1. low-density amorphous InGaZnO4 (5.24 g/cm³), Ga atom (bonded to 4 O; 2.61 Å from the defect) at interstitial H (charge -1; as a hydroxyl; nearest metals Ga at 2.4 Å, Zn at 2.5 Å, Ga at 2.6 Å, Zn at 2.6 Å and Zn at 3.0 Å): LAK on r2SCAN geometries (remark: such values missed their lab check; a learned potential made the glass; metals trap two of the electrons, and in HSE06 such forms are almost never as stable as charge +1; includes a lasting rearrangement of the glass) ⁷¹Ga quadrupolar coupling constant C_Q 19.6 MHz
2. amorphous In-Ga-Zn oxide (In:Ga:Zn = 2:1:1), Ga atom (bonded to 4 O; 3.89 Å from the defect) at interstitial H (charge -1; as H on metal; nearest metals Zn at 1.6 Å, Ga at 1.8 Å, In at 3.0 Å, In at 3.2 Å and Zn at 3.3 Å): r²SCAN (remark: such values missed their lab check; a learned potential made the glass; usually not the lowest form at this charge) ⁷¹Ga quadrupolar coupling constant C_Q -8.6 MHz, ηQ 0.51
3. amorphous InGaZnO_x (In/Ga/Zn molar ratio 2/3/1), Ga atom (bonded to 4 O at 1.83 to 1.92 Å), defect-free, quenched sample 1: LAK on r2SCAN geometries (remark: such values missed their lab check; a learned potential made the glass) ⁷¹Ga quadrupolar coupling constant C_Q -24.1 MHz
4. amorphous Ga2O3, Ga atom (bonded to 4 O; 3.96 Å from the defect) at an O vacancy holding one H (charge -1; as H on metal; the missing O was bonded to 3 Ga; nearest metals Ga at 1.6 Å, Ga at 1.9 Å, Ga at 2.4 Å, Ga at 3.2 Å and Ga at 3.5 Å): HSE06 on r2SCAN geometries (remark: such values missed their lab check; a learned potential made the glass; metals trap two of the electrons, and in HSE06 such forms are almost never as stable as charge +1) ⁷¹Ga quadrupolar coupling constant C_Q -13.3 MHz
5. amorphous In-Ga-Zn oxide (In:Ga:Zn = 1:2:1), Ga atom (bonded to 4 O; 4.00 Å from the defect) at an O vacancy (charge 0; the missing O was bonded to 3 Ga; nearest metals Ga at 1.5 Å, Ga at 1.7 Å, Ga at 2.6 Å, Ga at 3.4 Å and Zn at 3.4 Å): HSE06 on r2SCAN geometries (remark: such values missed their lab check; a learned potential made the glass) ⁷¹Ga quadrupolar coupling constant C_Q -18.7 MHz